Calculated properties

We ran r2SCAN + spin-orbit coupling on Y2Co3NiAs4 (space group P-4m2, no. 115) and found that its Y orbital magnetic moment (spin quantization axis along c) is -0.003 μ_B and its Y orbital moment for magnetization along the a axis is -0.003 μ_B.
When TiCrGaC (space group P-6m2, no. 187) is calculated with r2SCAN + spin-orbit coupling, the Cr orbital magnetic moment (spin quantization axis along c) is -0.010 μ_B.
We ran r2SCAN + spin-orbit coupling on MoMnIr6 (space group P4/mmm, no. 123) and found that its Mo orbital magnetic moment (spin quantization axis along c) is 0.014 μ_B and its μ_orb of Mo (spins ∥ [110]) is -0.005 μ_B.
When FeCu2 (space group I4/mmm) is calculated with r2SCAN + spin-orbit coupling, the Fe orbital moment for magnetization along the a axis is 0.051 μ_B.
We ran r2SCAN + spin-orbit coupling on MnCo (space group Imma, no. 74) and found that its Mn orbital magnetic moment (spin quantization axis along c) is 0.014 μ_B and its Mn orbital moment for magnetization along the a axis is 0.010 μ_B.
We ran r2SCAN + spin-orbit coupling on LaFe2C2 (space group Fddd, no. 70) and found that its Fe orbital moment for magnetization along the b axis is 0.020 μ_B and its Fe orbital magnetic moment (spin quantization axis along c) is 0.029 μ_B.
We ran r2SCAN + spin-orbit coupling on VRhIrZn (space group Pmm2, no. 25) and found that its V orbital moment for magnetization along the a axis is 0.008 μ_B.
We ran r2SCAN + spin-orbit coupling on FeCo4Al (space group C2/m) and found that its orbital moment of Fe with magnetisation in the [−0.05 0 1] direction is 0.053 μ_B, its orbital moment of Al with magnetisation in the [−0.05 0 1] direction is -0.002 μ_B and its Fe orbital moment for magnetization along the b axis is 0.048 μ_B.
When Mn4FeCo10Si5 (space group R-3m, no. 166) is calculated with r2SCAN + spin-orbit coupling, the Fe orbital magnetic moment (spin quantization axis along c) is 0.042 μ_B and the Fe orbital moment for magnetization along the a axis is 0.041 μ_B.
When Sc3FeGa5 (space group Amm2, no. 38) is calculated with r2SCAN + spin-orbit coupling, the Fe orbital moment for magnetization along the b axis is 0.065 μ_B and the Fe orbital magnetic moment (spin quantization axis along c) is 0.066 μ_B.
When CrMnPt14 (space group P4/mmm, no. 123) is calculated with r2SCAN + spin-orbit coupling, the Mn orbital magnetic moment (spin quantization axis along c) is 0.035 μ_B and the μ_orb of Mn (spins ∥ [110]) is 0.040 μ_B.
When CrFe3Ni12 (space group P4/mmm) is calculated with r2SCAN + spin-orbit coupling, the Cr orbital magnetic moment (spin quantization axis along c) is -0.004 μ_B and the Cr orbital moment for magnetization along the a axis is -0.006 μ_B.
We ran r2SCAN + spin-orbit coupling on MnFe4IrSi2 (space group P-4m2, no. 115) and found that its Mn orbital magnetic moment (spin quantization axis along c) is 0.008 μ_B, its Ir orbital magnetic moment (spin quantization axis along c) is -0.008 μ_B, its Mn orbital moment for magnetization along the a axis is 0.014 μ_B and its Ir orbital moment for magnetization along the a axis is -0.008 μ_B.
When ZrFeCoGe2 (space group I-4m2, no. 119) is calculated with r2SCAN + spin-orbit coupling, the Fe orbital magnetic moment (spin quantization axis along c) is 0.059 μ_B and the Fe orbital moment for magnetization along the a axis is 0.073 μ_B.
We ran r2SCAN + spin-orbit coupling on CsVP2S7 (space group C2, no. 5) and found that its orbital moment of V with magnetisation in the [0.69 0 1] direction is -0.031 μ_B.
When Sc6Co5Ni (space group Cmmm, no. 65) is calculated with r2SCAN + spin-orbit coupling, the Ni orbital moment for magnetization along the b axis is 0.030 μ_B.
When Mn2Fe4Ga2C (space group P4/mmm) is calculated with r2SCAN + spin-orbit coupling, the Mn orbital magnetic moment (spin quantization axis along c) is 0.010 μ_B, the Ga orbital magnetic moment (spin quantization axis along c) is -0.002 μ_B, the C orbital magnetic moment (spin quantization axis along c) is -0.002 μ_B, the Mn orbital moment for magnetization along the a axis is 0.018 μ_B, the Ga orbital moment for magnetization along the a axis is -0.002 μ_B and the C orbital moment for magnetization along the a axis is -0.002 μ_B.
When Mn4Fe2SnSi (space group P-4m2) is calculated with r2SCAN + spin-orbit coupling, the Fe orbital moment for magnetization along the b axis is 0.050 μ_B, the Sn orbital moment for magnetization along the b axis is 0.001 μ_B, the Fe orbital moment for magnetization along the a axis is 0.049 μ_B and the Sn orbital moment for magnetization along the a axis is 0.002 μ_B.
When HfNb3Co8 (space group R3m, no. 160) is calculated with r2SCAN + spin-orbit coupling, the Hf orbital magnetic moment (spin quantization axis along c) is -0.019 μ_B and the Hf orbital moment for magnetization along the a axis is -0.019 μ_B.
When Zr2Co3Al (space group P63/mmc) is calculated with r2SCAN + spin-orbit coupling, the Zr orbital moment for magnetization along the b axis is -0.008 μ_B.
We ran r2SCAN + spin-orbit coupling on TaMoCo4 (space group P-3m1) and found that its Mo orbital magnetic moment (spin quantization axis along c) is 0.015 μ_B and its Mo orbital moment for magnetization along the a axis is 0.010 μ_B.
When MnTaTe4 (space group P-3m1, no. 164) is calculated with r2SCAN + spin-orbit coupling, the Ta orbital magnetic moment (spin quantization axis along c) is -0.020 μ_B and the Ta orbital moment for magnetization along the a axis is -0.018 μ_B.
When VNi2Ru (space group P4/mmm) is calculated with r2SCAN + spin-orbit coupling, the Ru orbital magnetic moment (spin quantization axis along c) is 0.018 μ_B and the Ru orbital moment for magnetization along the a axis is 0.013 μ_B.
We ran r2SCAN + spin-orbit coupling on La2Mn3IrSi4 (space group P-4m2, no. 115) and found that its Ir orbital magnetic moment (spin quantization axis along c) is -0.032 μ_B and its Ir orbital moment for magnetization along the a axis is -0.003 μ_B.